Calculations on a sheet of WSe2 (two layers, turned 180°, Se over a hollow) with rev-vdW-DF2 yield a calculated minimum vertical band gap of 1.606 eV.
With PBE+D3(BJ), we obtain for a free-standing 2D crystal of WSTe (parallel-stacked bilayer, S on top of Te) (remark: doubtful: the gap is so narrow that the bands may be crossed or inverted) a calculated minimum vertical band gap of 0.482 eV.
With DFT-LDA, we obtain for a free-standing 2D crystal of BiSbSe₃ (parallel-stacked bilayer with Se directly above non-interfacial Se) a calculated minimum vertical band gap of 0.365 eV.
Calculations on a free-standing 2D crystal of ordered GaTe₀.₅Se₀.₅ with rev-vdW-DF2 yield a calculated minimum vertical band gap of 1.159 eV.
Calculations on a free-standing 2D crystal of SbNbC₂ with SCAN yield a calculated minimum vertical band gap of 1.812 eV.
Calculations on a free-standing 2D crystal of cadmium diiodide with GGA-PBE yield a calculated minimum vertical band gap of 2.673 eV.
With HSE06@PBE, we obtain for a free-standing 2D crystal of WSeTe (2L, θ = 180°, Se atop Te) a calculated minimum vertical band gap of 1.436 eV.
With HSE06@PBE, we obtain for a sheet of SnSe2 (two layers, turned 180°, Se over Se) a calculated minimum vertical band gap of 1.591 eV.
Calculations on a free-standing 2D crystal of cadmium dichloride (parallel-stacked bilayer, Cl on top of Cd) with PBE+D3(BJ) yield a calculated minimum vertical band gap of 3.749 eV.
Calculations on a sheet of InGaSSe with HSE06+D3(BJ) yield a calculated minimum vertical band gap of 2.887 eV.
Calculations on a free-standing 2D crystal of platinum ditelluride with HSE06@PBE yield a calculated minimum vertical band gap of 1.614 eV.
Calculations on a sheet of Bi2SeTe2 (two layers, turned 180°, Te over Se) with r²SCAN yield a calculated minimum vertical band gap of 0.823 eV.
With HSE06@PBE, we obtain for a free-standing 2D crystal of molybdenum(IV) telluride (bilayer, parallel stacking, Te over Te) (remark: doubtful: the step to a band edge, which was taken from another method's bands, may not hold here) a calculated minimum vertical band gap of 1.621 eV.
With HSE06@PBE, we obtain for a free-standing 2D crystal of ordered In₀.₅Ga₀.₅S (bilayer, 0° twist, S at the hollow site) a calculated minimum vertical band gap of 2.281 eV.
With HSEsol, we obtain for a free-standing 2D crystal of MoSTe (180°-twisted bilayer with S in the hollow position) a calculated minimum vertical band gap of 0.839 eV.
With HSE06@PBE, we obtain for a free-standing 2D crystal of molybdenum(IV) selenide (2L, θ = 180°, Se atop Mo) a calculated minimum vertical band gap of 2.069 eV.